First-principles data

crystal, space group, system, theory, remark, ΔE relative to the P63 configuration [meV per atom]
GeSiO4, P321, P321 order with 25% unlike pairs, LDA, doubtful: it includes the strain energy of another functional's geometry, -9.219